First-principles data

* AgPt3Cu2Al3 (Pmm2): SCAN DOS within ~0.2 eV of EF 0.383 states/eV per atom
* gamma-Nb4N3 (I4/mmm), +2.25% shear strain between [001] and [100]: DFT (r2SCAN) DOS within ~0.2 eV of EF 0.363 states/eV per atom, strain energy Es 2.039 meV per atom, τ 2.410 GPa
* MoCo5Si4 (P4/mmm): rev-vdW-DF2 DOS within ~0.2 eV of EF 0.695 states/eV per atom, spin polarisation of the electronic states near the Fermi level -0.18 %, maximum site-projected spin moment 0.447 Bohr magnetons
* Pu4SeS3 (Pm-3m): DFT (LDA) DOS within ~0.2 eV of EF 3.217 states/eV per atom, spin polarisation of the electronic states near the Fermi level 88.93 %, maximum site-projected spin moment 4.759 Bohr magnetons
* Rh2Pd7 (Fmmm): DFT (PBEsol) DOS within ~0.2 eV of EF 1.980 states/eV per atom, spin polarisation of the electronic states near the Fermi level -6.75 %, maximum site-projected spin moment 0.549 Bohr magnetons
* ScPd6In2 (P-62m): r²SCAN+rVV10 DOS within ~0.2 eV of EF 0.383 states/eV per atom
* Pt2CuAl4 (R-3m): DFT (PBEsol) DOS within ~0.2 eV of EF 0.313 states/eV per atom
* CsTcF6 (R-3m), +3% biaxial strain in the (0001) plane, other dimensions held: DFT (r2SCAN) (remark: doubtful: the average over energy may be far from the value at the Fermi level itself, and can even change the other way) DOS within ~0.2 eV of EF 1.990 states/eV per atom
* SbAl3N2P2 (P3m1): DFT (PBEsol) DOS within ~0.2 eV of EF 0.194 states/eV per atom
* TaFe6Ga (P4/mmm), +3% uniaxial strain along [001]: TM DOS within ~0.2 eV of EF 0.496 states/eV per atom, spin polarisation of the electronic states near the Fermi level -38.42 %, maximum site-projected spin moment 2.183 Bohr magnetons
* Lu2NiAl4Si2 (I4/mmm): rMS-RPBEl DOS within ~0.2 eV of EF 0.329 states/eV per atom
* TiPd2Ag4 (C2/m), +0.5% uniaxial strain along [010]: BLYP DOS within ~0.2 eV of EF 0.469 states/eV per atom